{"formula": "(001) clinopyroxene FeLiSi2O6 surface", "sg": "No. 15", "case": "9.9 Å film", "xc": "DFT-PBEsol", "remark": "not the ground state", "calculated band gap [eV]": 0.00}
{"formula": "NbTaHfC3", "sg": "No. 99", "case": "neutral Hf vacancy (VHf) (site 1 of 2), 48-atom cell", "xc": "MS-PBEl", "density of states within about 0.4 eV of the Fermi level [states/eV per atom]": 0.277}
{"formula": "NiPd2VGe2", "sg": "No. 115", "xc": "DFT-PBEsol", "density of states within about 0.2 eV of the Fermi level [states/eV per atom]": 0.850, "spin polarisation near the Fermi level [%]": -21.27, "largest spin moment on one atom [μB]": 1.405}
{"formula": "PtIr9W2", "sg": "No. 123", "case": "neutral W on the Ir site (WIr) (site 3 of 4), 48-atom cell", "xc": "HLE17", "density of states within about 0.4 eV of the Fermi level [states/eV per atom]": 0.772}
{"formula": "SrMgNiGa", "sg": "R3m", "case": "La substituting for Sr, 1 in 8", "xc": "DFT-PBEsol", "density of states within about 0.4 eV of the Fermi level [states/eV per atom]": 0.689}
{"formula": "Au4LaBa", "case": "(11-20)-oriented slab, about 7 Å thick (on the ordered crystal's own axes), with Ag for the outermost Au", "xc": "hybrid DFT (HSE06)", "calculated band gap [eV]": 0.00}
{"formula": "ordered NiZr0.25Ti0.75", "sg": "No. 139", "xc": "DFT (r2SCAN)", "remark": "doubtful: the cell and its end members may not have kept one structure", "energy of mixing from NiTi and NiZr in the I4/mmm structure [meV/atom]": 18.84}
{"formula": "GaMgBa", "sg": "No. 129", "case": "Cd dopant on a Ga site (CdGa), 1 in 8", "xc": "optPBE-vdW", "substitution energy [eV]": 0.26}
{"formula": "YGeS", "sg": "I4/mmm", "case": "(100) surface, 5.6 Å film", "xc": "DFT (r2SCAN)", "work function [eV]": 4.21}
{"formula": "Ba2Bi", "sg": "I4/mmm", "case": "Sn substituting for Bi, 1 in 10", "xc": "DFT-PBEsol", "substitution energy [eV]": 0.70}
{"formula": "CoPt3Ni2Al5Cd", "sg": "P1", "case": "far pair", "xc": "DFT (r2SCAN)", "remark": "not the ground state", "shortest distance between the two Cd atoms [Å]": 4.192}
{"formula": "InTa4C2P", "sg": "No. 187", "case": "neutral P on the C site (PC), 32-atom cell, from the pure elements", "xc": "PET-MAD-S 1.6 (machine-learned potential)", "formation energy [eV]": 1.33}
{"formula": "SrIn5", "sg": "Cmmm", "xc": "MACE-MPA-0 (machine-learned potential)", "remark": "without LO-TO splitting", "highest zone-center phonon frequency [cm-1]": 114}
{"formula": "Al4Cu3Pt2", "sg": "No. 10", "case": "neutral B in an interstitial position (B_i), 36-atom cell, from the pure elements", "xc": "r2SCAN+SOC", "remark": "doubtful: it includes the strain energy of another functional's geometry", "formation energy [eV]": 0.87}
{"formula": "tantalum ditelluride", "case": "vanadium dopant on a Ta site in a sheet, 1 in 12", "xc": "r2SCAN+D3(BJ)-ATM", "remark": "doubtful: the moment doesn't fit the electron count, so bands are partly filled on this k-mesh", "calculated gap between filled and empty levels [eV]": 0.000}
{"formula": "Fe3Ni4", "sg": "Immm", "case": "(010) surface, 8.8 Å film", "xc": "PET-OMat-S (machine-learned potential)", "surface energy [J/m2]": 2.51}